{"compound": "Si-doped 180° (010) domain wall (Si on the Hf site) in the polar orthorhombic Pca2_1 phase of Hf0.5Zr0.5O2", "system": "with the tetragonal pattern kept and the polar layers in register, cations ordered in planes that alternate along c, at -2% biaxial strain across the polar axis, charge 0, defect at (0, 0, 0) of the non-polar parent's cell, one defect per 53 Å² of wall", "method": "r²SCAN+rVV10", "remark": "not checked against measurements", "size of its energy difference between the two domains [eV]": 0.004}
{"compound": "N-doped 180° (010) domain wall (N on the O site) in the polar orthorhombic Pca2_1 phase of ZrO2", "system": "with the tetragonal pattern kept and the polar layers in register, charge -1, defect at (0.25, 0.75, 0.25) of the non-polar parent's cell, 3-fold O site, one defect per 54 Å² of wall", "method": "PBEsol on r²SCAN+rVV10 geometries", "remark": "not checked against measurements; uncorrected for its images' field, which can attract the wall", "size of its energy difference between the two domains [eV]": 0.001}